DFT results

[PBE+D3(BJ)] In2PBr in Pmn21, +3% uniaxial strain along [100]: longest distance from Br to its first shell of neighbours = 2.775 Å, mean transverse strain = -0.919 %
[DFT-PBEsol] CsSrBr₃ in Pnma, [010] axis strained uniaxially by -1.5%: longest distance from Br to its first shell of neighbours = 3.019 Å, mean transverse strain = 0.432 %
[DFT-PBEsol] Cs2Pb2ClBr5 in Fmm2, -1.6% biaxial strain in the (010) plane: longest distance from Br to its first shell of neighbours = 2.999 Å, strain normal to the (010) plane = 0.779 %
[rev-vdW-DF2] Sn₂AsBr in Pmn2₁, (010) in-plane biaxial strain of -1%: longest distance from Br to its first shell of neighbours = 2.918 Å, strain normal to the (010) plane = 0.603 %
[r2SCAN+D3(BJ)] NbBr₄ in C2/m, (100) in-plane biaxial strain of +1.5%: longest distance from Br to its first shell of neighbours = 2.713 Å, strain normal to the (100) plane = -1.622 %
[PBE+D3(BJ)] BiSeBr in Pnma, -1.6% uniaxial strain along [100]: longest distance from Br to its first shell of neighbours = 3.079 Å
[rev-vdW-DF2] MnBr₂ in C2/m, external pressure of 0.5 GPa: longest distance from Br to its first shell of neighbours = 2.676 Å, change in volume = -2.258 %
[PBE+D3(BJ)] SrHgPBr in Pmm2, -2% uniaxial strain along [010]: longest distance from Br to its first shell of neighbours = 3.215 Å, mean transverse strain = -0.016 %
[DFT (r2SCAN)] KSnI₂Br in Amm2, external pressure of 3 GPa: longest distance from Br to its first shell of neighbours = 3.395 Å, change in volume = -14.11 %